Calculated properties

Q: What does PW6B95-D3(BJ)//ωB97X-D3(BJ) give for the gas-phase protolysis Ru(CH3)Cp(CO)2 + CH3CH2OH → Ru(CH3CH2O)Cp(CO)2 + CH4 (remark: the same calculation in ωB97M-V missed its lab check on transition metals' reaction enthalpies)?
A: The ΔH_rxn at 298 K is -0.1 kJ mol⁻¹.

Task: estimate the PBEsol ΔSCF on r²SCAN+rVV10 geometries result for a Si atom (bonded to 2 Si and 2 Ti of the surface) of reacted SiI4 (split into Si (on Si and Ti) and 4 × I (on Ti)) on clean C54 TiSi₂(001) surface (coverage 0.64 per nm²) (remark: its lab check passed, but had no case like this; the thin slab distorts; the surface is metastable, as it has a lower form; other products may be lower).
Answer: BE(Si 2p3/2) relative to the Fermi edge with single-line experimental calibration 98.53 eV and ΔEB(Si 2p3/2) relative to the substrate line -0.63 eV

Q: What does r²SCAN+rVV10 give for the band of the wag of CH2 bonded to C and Ir (one mode per cell) at the reacting site after the step Pt(MeCp)Me3 → C9H15Pt* + H* (Pt(MeCp)Me3 dissociates at a C-H bond of the ring's methyl) on Ir(111), with a quarter layer of O in fcc hollows (2×2) (1.0 nm² cell) (remark: the product may have lower forms)?
A: The weight of the assigned motion in the band is 78 %.

Q: What does r²SCAN+rVV10 give for the band of the Mo-O stretch of O bonded to Mo (one mode per cell) at the reacting site before the step O-MoF5* + H2O → O-MoF4(OH)* + HF (earlier: MoF6 binds at O-H and loses F as HF) on hydroxylated monoclinic HfO₂(1̄11) with terminal and bridging OH densities of 2.3 and 2.3 nm⁻² respectively (1.3 nm² cell) (remark: not checked against measurements; other bonds also changed, which the equation doesn't show)?
A: The out-of-plane IR intensity per cell is 14 km/mol.

Task: estimate the r2SCAN meta-GGA result for a free-standing 0.29 nm thick (110) film of Ta2Si [I4/mcm] (3 atomic layers, both faces Ta-terminated and cut 0.75 Å above the next Si layer, 300 K, current along [001]) (remark: not checked against measurements; the relaxation wasn't fully converged; magnetic here, unlike the bulk, perhaps spuriously; functionals differ widely on its moments).
Answer: width-normalised ballistic conductance for a chemical potential shift of -0.2 eV 3.83 G₀/nm, width-normalised ballistic conductance for a chemical potential shift of -0.1 eV 3.60 G₀/nm, width-normalised ballistic conductance for a chemical potential shift of +0.1 eV 3.27 G₀/nm and width-normalised ballistic conductance for a chemical potential shift of +0.2 eV 3.65 G₀/nm

Q: What does HSE06 ΔSCF on r²SCAN geometries give for a metal with a share of the trapped electrons at an O vacancy (charge 0) in amorphous oxide with a metal composition of In:Ga:Zn = 1:1:4 (remark: not checked against measurements; a learned potential made the glass)?
A: The ΔEB(Zn 2p) relative to the Zn average in the defect-free film (mean of 22 sites where the atom is Zn) is 0.11 eV, the Zn 2p XPS binding-energy shift from the element's average in the defect-free film (lowest of 22 sites occupied by Zn) is -0.25 eV, the Zn 2p core-level binding energy shift relative to the Zn average in the defect-free film (maximum over 22 sites where the atom is Zn) is 0.80 eV and the 1σ spread of the Zn 2p core-level binding-energy shift over 22 sites where that atom is Zn is 0.29 eV.

Q: What does optB88-vdW//rev-vdW-DF2 give for Co(CH₂CHCH₂)(CO)₃* → Co(CH₂CHCH)(CO)₃* + H* on Si-terminated CoSi₂(111) with 8.1 H nm⁻² preadsorbed (1.49 nm² cell) (remark: the same calculation in rev-vdW-DF2 missed its lab check on clean surfaces' barriers; the layer has a lower arrangement that the search missed; the barrier may be far too high, as the path may not begin at the reactant's lowest pose; any barrier to entering the layer is left out)?
A: The energy of the activated complex relative to the reactant in the gas phase is -0.39 eV.

Task: estimate the HISS result for the complex formed by a hafnium-for-indium substitution and a gallium monovacancy (HfIn–VGa) in InGaZnO₄ [#10] (with its cations ordered, on the In site with 6 O neighbours at a mean 2.19 Å, net spin 1 μB at charge +1 and 2 μB at charge 0, in a metastable form at charge +1) (remark: may be a broken-symmetry spin state; one charge is never the lowest (negative U); the carrier's state changes on the way, so the curve is extrapolated; the carrier changes its orbital on the way; such barriers missed their lab check, and real ones can be far lower).
Answer: Marcus activation energy for electron capture by the defect in charge state +1 0.69 eV

Task: estimate the r²SCAN ΔSCF result for the complex formed by a sulfur-for-carbon substitution and a silicon antisite on the carbon site (SC–SiC) in 4H-SiC (4H polytype, charge +2, on the C site with 4 Si at 1.89 Å, atom: Si with 4 Si at 2.13 to 2.16 Å, part of the defect) (remark: such values missed their lab check; the frozen core may make Si's shifts 10 to 20% too large).
Answer: Si 2p core-level binding energy shift relative to the average over Si sites in the perfect crystal -2.24 eV, initial-state term of ΔEB(Si 2p) (reference: mean over Si sites in the perfect lattice) -1.94 eV and ΔEB(Si 2p) due to final-state effects (vs. site-averaged Si in the pristine host) -0.30 eV

Q: What does rev-vdW-DF2 on r²SCAN+rVV10 geometries give for the reaction Si-OH + HBr → Si-Br + H2O of one molecule with one Si-OH bond in amorphous SiO2 with one OH group to six Si (modelled as Si36O75H6) (at one 1.61 Å bond picked as typical, with the attacked Si bonded to 4 O, and the leaving O to 1 H and 1 Si at an angle of 121° to the bond) (remark: not checked against measurements; the glass is a bond-switching model; includes a lasting rearrangement of the glass)?
A: The E(pre-reaction complex) − E(empty glass) − E(free molecule) is -0.39 eV.

Q: What does PBEsol ΔSCF on r²SCAN+rVV10 geometries give for an O atom (in CHO2; bonded to C, and to 3 Ti of the surface; one of 2 alike) of reacted HCOOH (split into CHO2 (on Ti) and H (on Ti)) on clean Ti(0001) (coverage 0.84 per nm²) (remark: its lab check passed, but had no case like this; other products may be lower)?
A: The BE(O 1s) relative to the Fermi edge with single-line experimental calibration is 532.34 eV.

Task: estimate the HSE06 hybrid DFT result for an Al atom (bonded to 4 N at 1.88 to 1.91 Å; 4.5 Å from the defect's centre; 5.8 Å into the Al0.25Ga0.75N from the interface at the metal face (0001) of Al0.25Ga0.75N) at interstitial H (charge +1; 3.9 Å into the Al0.25Ga0.75N from the interface at the metal face (0001) of Al0.25Ga0.75N) in a stack of Si3N4 on the polar faces of Al0.25Ga0.75N (remark: one small model of the interface).
Answer: ground-state intrinsic atomic orbital charge q_IAO of Al 1.08 e

Q: What does DFT (PBEsol) give for iridium volume diffusion in crystalline fcc rhodium (remark: the same calculation in r2SCAN missed its lab check)?
A: The Ir_Rh–V_Rh pair migration barrier is 2.42 eV.

Q: What does LAK on r²SCAN geometries give for an In atom (bonded to 5 O; to 6 O without the defect; 2.69 Å from the defect) at an O vacancy (charge +2; the missing O was bonded to 1 In, 2 Ga and 1 Zn; nearest metals Ga at 2.1 Å, Ga at 2.3 Å, In at 2.7 Å, Ga at 3.0 Å and Zn at 3.0 Å) in amorphous oxide with a metal composition of In:Ga:Zn = 2:1:1 (remark: such values missed their lab check, which had only other elements; a learned potential made the glass; includes a lasting rearrangement of the glass)?
A: The C_Q(¹¹⁵In) is 262 MHz.

Task: estimate the RPBE result for rhenium interfacial diffusion at the coincidence-lattice interface of Mo(110) against Ti-terminated TiN(111) (matched at 14:13 surface cells, rotated by 0.8°, TiN strained by 0.2% and -2.7%) (remark: the same calculation in r2SCAN missed its lab check; an idealized interface).
Answer: activation energy for migration of the Re–vacancy pair on Mo sites along [1̄11] 1.33 eV and activation energy for migration of the Re–vacancy pair on Mo sites along [11̄2] 1.33 eV

Q: What does r²SCAN+rVV10 give for the etch step (*Ge)GeCl3 → *GeCl + GeCl2(g) (GeCl2 leaving; once the site has reacted with 2 HCl) on Si₀.₅Ge₀.₅(100)-(2×1):Cl (one Cl per dimer atom) (at the Ge that starts bonded to Cl at 2.15, Cl at 2.15, Cl at 2.16 and Ge at 2.49 Å, whose 2.15 Å bond breaks, whose 2.49 Å bond breaks, 1.22 nm² cell) (remark: includes the strain of a crowded layer; may include the relief of strain in an etched pit; one random arrangement of the alloy)?
A: The change in outward dipole moment per cell after the reaction step and removal of any gaseous product, relative to the surface before the step is 0.05 e Å.